Simulation summary

compound & case & theory & result \\
\hline
m-phase ZrO2 (P21/c) containing gallium at 3.12% and vanadium at 3.12% of all cations & zero stress, one Zr30GaVO64 special quasirandom structure (SQS) & r2SCAN+rVV10 & mean Bader charge of Ga 2.02 e; mean Bader charge of Zr 2.68 e; mean Bader charge of V 2.36 e; mean Bader charge of O -1.33 e \\
Be/Ti co-substituted GaN in the layered hexagonal phase, kept flat, with cation-site fractions of 8.33% and 8.33%, respectively & zero stress, one Ga40Be4Ti4N48 special quasirandom structure (SQS) & r2SCAN+rVV10 & mean Bader charge of Ga 1.70 e; mean Bader charge of Be 1.74 e; mean Bader charge of Ti 2.06 e; mean Bader charge of N -1.73 e \\